Computed values

We ran r2SCAN+rVV10 on hexagonal Lu (lutecium) [#194] (spin polarisation off) and found that its formation energy is 0.02 eV per atom.
When orthorhombic Gd-Ni-Al compound GdNiAl₄ [#63] is calculated with r2SCAN, the formation energy is -0.57 eV per atom.